Computed values

## Si(100)-(2×1), with one OH and one H on each dimer, and every OH on the same side of the row, surface Si atom (bonded to 3 Si, and to F of the adsorbate; 1.5 Å below the adsorbate-free surface's top heavy atom) beside reacted XeF2 (split into Xe (with no bond to the surface) and 2 × F (on Si)), coverage 0.85 per nm²
r2SCAN+rVV10 results
remark: other products may be lower
d_min(Si–Si): 2.35 Å
maximum Si–Si bond length: 2.41 Å
distance from surface Si to the bonded F atom of the adsorbate: 1.62 Å